Within transition-state theory on PBEsol, a single In adatom on graphene (remark: the same calculation in r2SCAN+rVV10 missed its lab check on barriers; the prefactor is assumed, and may be tenfold off) is found to have a hopping rate per path in the easiest direction at 25 °C of 1.2e+11 s⁻¹ and a hopping rate per path in the easiest direction at 100 °C of 3.3e+11 s⁻¹.

an isolated Cu adatom on Mo(110) with 25% Ta in the top layer was studied in transition-state theory on r2SCAN+rVV10 (remark: not checked against measurements; the added element's arrangement is assumed), where its hopping rate per path in the easiest direction at 25 °C equals 450000 s⁻¹, its hopping rate per path in the easiest direction at 100 °C equals 9.2e+06 s⁻¹, its hopping rate per path in the easiest direction at 250 °C equals 2.9e+08 s⁻¹ and its hopping rate per path in the easiest direction at 400 °C equals 1.9e+09 s⁻¹.

a Co monomer on bare RuAl(110) was studied in transition-state theory on RPBE with rev-vdW-DF2's prefactor (remark: the same calculation in r2SCAN+rVV10 missed its lab check on barriers), where its hopping rate per path in the easiest direction at 25 °C equals 250 s⁻¹, its hopping rate per path in the easiest direction at 100 °C equals 26000 s⁻¹, its hopping rate per path in the easiest direction at 250 °C equals 5e+06 s⁻¹ and its hopping rate per path in the easiest direction at 400 °C equals 9.4e+07 s⁻¹.

Within transition-state theory on RPBE with rev-vdW-DF2's prefactor, a single Mo adatom on clean tetragonal W₂N(001) (β-Mo₂N structure) (remark: the same calculation in r2SCAN+rVV10 missed its lab check on barriers; the adatom is metastable, as it's lower once it enters or rearranges the surface; the surface is metastable, as it has a lower form) is found to have a hopping rate per path in the easiest direction at 25 °C of 0.00012 s⁻¹, a hopping rate per path in the easiest direction at 100 °C of 0.21 s⁻¹, a hopping rate per path in the easiest direction at 250 °C of 1100 s⁻¹ and a hopping rate per path in the easiest direction at 400 °C of 120000 s⁻¹.

Within transition-state theory on PBEsol with r2SCAN+rVV10's prefactor, an isolated Ru adatom on Cu(111) with 25% Bi in the top layer (remark: not checked against measurements; the adatom is metastable, as it's lower once it enters or rearranges the surface; functionals disagree on its spin; the added element's arrangement is assumed) is found to have a hopping rate per path in the easiest direction at 25 °C of 38 s⁻¹, a hopping rate per path in the easiest direction at 100 °C of 5700 s⁻¹, a hopping rate per path in the easiest direction at 250 °C of 1.7e+06 s⁻¹ and a hopping rate per path in the easiest direction at 400 °C of 4.1e+07 s⁻¹.

Within transition-state theory on r2SCAN+rVV10 with RPBE's prefactor, a single B adatom on Co(0001) (remark: this method missed its lab check on barriers) is found to have a hopping rate per path in the easiest direction at 25 °C of 1.9e+10 s⁻¹, a hopping rate per path in the easiest direction at 100 °C of 6.3e+10 s⁻¹ and a hopping rate per path in the easiest direction at 250 °C of 2.6e+11 s⁻¹.

Within transition-state theory on r2SCAN+rVV10, an isolated Mo adatom on W(110) with 25% Sn in the top layer (remark: not checked against measurements; the added element's arrangement is assumed) is found to have a hopping rate per path in the easiest direction at 25 °C of 6.6e-19 s⁻¹, a hopping rate per path in the easiest direction at 100 °C of 1e-12 s⁻¹, a hopping rate per path in the easiest direction at 250 °C of 1.1e-05 s⁻¹ and a hopping rate per path in the easiest direction at 400 °C of 0.092 s⁻¹.

Within transition-state theory on rev-vdW-DF2, an adsorbed Mg monomer on clean θ-TaN(0001) (Ta-terminated) (remark: the same calculation in r2SCAN+rVV10 missed its lab check on barriers; only a scale, as the barrier is under 3 kT) is found to have a hopping rate per path in the easiest direction at 250 °C of 1.6e+11 s⁻¹ and a hopping rate per path in the easiest direction at 400 °C of 3e+11 s⁻¹.

a single Rh adatom on Ru(0001), with a full layer of H in fcc hollows was studied in transition-state theory on rev-vdW-DF2 (remark: the same calculation in r2SCAN+rVV10 missed its lab check on barriers; it has partly or wholly broken a bond of the surface; the prefactor is assumed, and may be tenfold off), where its hopping rate per path in the easiest direction at 25 °C equals 920000 s⁻¹, its hopping rate per path in the easiest direction at 100 °C equals 2.7e+07 s⁻¹, its hopping rate per path in the easiest direction at 250 °C equals 1.4e+09 s⁻¹ and its hopping rate per path in the easiest direction at 400 °C equals 1.3e+10 s⁻¹.

a lone Ir adatom on W-terminated WC(0001) with nothing else adsorbed was studied in transition-state theory on RPBE with r2SCAN+rVV10's prefactor (remark: the same calculation in r2SCAN+rVV10 missed its lab check on barriers), where its hopping rate per path in the easiest direction at 25 °C equals 0.18 s⁻¹, its hopping rate per path in the easiest direction at 100 °C equals 78 s⁻¹, its hopping rate per path in the easiest direction at 250 °C equals 81000 s⁻¹ and its hopping rate per path in the easiest direction at 400 °C equals 3.8e+06 s⁻¹.

a Pt monomer on bare TiN(100) was studied in transition-state theory on r2SCAN+rVV10 (remark: this method missed its lab check on barriers; the program warned about an electronic state; only a scale, as the barrier is under 3 kT), where its hopping rate per path in the easiest direction at 250 °C equals 1.2e+11 s⁻¹ and its hopping rate per path in the easiest direction at 400 °C equals 2e+11 s⁻¹.

Within transition-state theory on r2SCAN+rVV10 with RPBE's prefactor, a single Cl adatom on Ni(111) (remark: this method missed its lab check on barriers) is found to have a hopping rate per path in the easiest direction at 25 °C of 2.4e+09 s⁻¹, a hopping rate per path in the easiest direction at 100 °C of 1e+10 s⁻¹, a hopping rate per path in the easiest direction at 250 °C of 5.2e+10 s⁻¹ and a hopping rate per path in the easiest direction at 400 °C of 1.3e+11 s⁻¹.

Within transition-state theory on RPBE with PBEsol's prefactor, a single Rh adatom on Ir(110) (remark: the same calculation in r2SCAN+rVV10 missed its lab check on barriers) is found to have a hopping rate per path in the easiest direction at 25 °C of 2.8 s⁻¹, a hopping rate per path in the easiest direction at 100 °C of 610 s⁻¹, a hopping rate per path in the easiest direction at 250 °C of 290000 s⁻¹ and a hopping rate per path in the easiest direction at 400 °C of 8.6e+06 s⁻¹.

Within transition-state theory on r2SCAN+rVV10, a single W_ad on clean Al₂O₃(0001) (α phase) (remark: this method missed its lab check on barriers; assumes that the spin changes freely along the path) is found to have a hopping rate per path in the easiest direction at 25 °C of 0.0075 s⁻¹, a hopping rate per path in the easiest direction at 100 °C of 7.2 s⁻¹, a hopping rate per path in the easiest direction at 250 °C of 18000 s⁻¹ and a hopping rate per path in the easiest direction at 400 °C of 1.4e+06 s⁻¹.

Within transition-state theory on RPBE with r2SCAN+rVV10's prefactor, a single Mo adatom on 1 ML pseudomorphic Nb/Ta(110) (remark: not checked against measurements; the added element's arrangement is assumed) is found to have a hopping rate per path in the easiest direction at 25 °C of 270000 s⁻¹, a hopping rate per path in the easiest direction at 100 °C of 6.4e+06 s⁻¹, a hopping rate per path in the easiest direction at 250 °C of 2.4e+08 s⁻¹ and a hopping rate per path in the easiest direction at 400 °C of 1.8e+09 s⁻¹.

Within transition-state theory on rev-vdW-DF2 with r2SCAN+rVV10's prefactor, Ru on 1L 1T-HfS₂ (one adsorbed atom) (remark: the same calculation in r2SCAN+rVV10 missed its lab check on barriers) is found to have a hopping rate per path in the easiest direction at 25 °C of 5.8e-11 s⁻¹, a hopping rate per path in the easiest direction at 100 °C of 2.3e-06 s⁻¹, a hopping rate per path in the easiest direction at 250 °C of 0.40 s⁻¹ and a hopping rate per path in the easiest direction at 400 °C of 320 s⁻¹.

a single Al_ad on Si(111) with all top-layer Si atoms singly H-terminated was studied in transition-state theory on PBEsol with r2SCAN+rVV10's prefactor (remark: the same calculation in r2SCAN+rVV10 missed its lab check on barriers; the adatom is only metastable, as it can react with the surface), where its hopping rate per path in the easiest direction at 25 °C equals 1.2e+10 s⁻¹ and its hopping rate per path in the easiest direction at 100 °C equals 3.4e+10 s⁻¹.

a single Ru adatom on clean NiSi(010) (Pnma setting with b as the shortest axis) was studied in transition-state theory on RPBE with r2SCAN+rVV10's prefactor (remark: the same calculation in r2SCAN+rVV10 missed its lab check on barriers; probably depends on the cell's size; the thin slab distorts; the surface is metastable, as it has a lower form), where its hopping rate per path in the easiest direction at 25 °C equals 9.2e-18 s⁻¹, its hopping rate per path in the easiest direction at 100 °C equals 9e-12 s⁻¹, its hopping rate per path in the easiest direction at 250 °C equals 6.1e-05 s⁻¹ and its hopping rate per path in the easiest direction at 400 °C equals 0.37 s⁻¹.

Within transition-state theory on r2SCAN+rVV10, a Cu monomer on bare AlN(101̄0) (remark: this method missed its lab check on barriers) is found to have a hopping rate per path in the easiest direction at 25 °C of 1300 s⁻¹, a hopping rate per path in the easiest direction at 100 °C of 110000 s⁻¹, a hopping rate per path in the easiest direction at 250 °C of 1.7e+07 s⁻¹ and a hopping rate per path in the easiest direction at 400 °C of 2.7e+08 s⁻¹.

Within transition-state theory on r2SCAN+rVV10, a Cu monomer on bare MgO(100) (remark: this method missed its lab check on barriers) is found to have a hopping rate per path in the easiest direction at 25 °C of 310 s⁻¹, a hopping rate per path in the easiest direction at 100 °C of 29000 s⁻¹, a hopping rate per path in the easiest direction at 250 °C of 4.9e+06 s⁻¹ and a hopping rate per path in the easiest direction at 400 °C of 8.5e+07 s⁻¹.

Au/β-Si₃N₄(0001) (single adatom, clean surface) was studied in transition-state theory on rev-vdW-DF2 with r2SCAN+rVV10's prefactor (remark: the same calculation in r2SCAN+rVV10 missed its lab check on barriers; the surface is metastable, as it has a lower form), where its hopping rate per path in the easiest direction at 25 °C equals 1.2e-12 s⁻¹, its hopping rate per path in the easiest direction at 100 °C equals 1e-07 s⁻¹, its hopping rate per path in the easiest direction at 250 °C equals 0.042 s⁻¹ and its hopping rate per path in the easiest direction at 400 °C equals 54 s⁻¹.

a single Mo adatom on Ag(100) was studied in transition-state theory on RPBE with r2SCAN+rVV10's prefactor (remark: the same calculation in r2SCAN+rVV10 missed its lab check on barriers), where its hopping rate per path in the easiest direction at 25 °C equals 51000 s⁻¹, its hopping rate per path in the easiest direction at 100 °C equals 1.8e+06 s⁻¹, its hopping rate per path in the easiest direction at 250 °C equals 1.1e+08 s⁻¹ and its hopping rate per path in the easiest direction at 400 °C equals 1e+09 s⁻¹.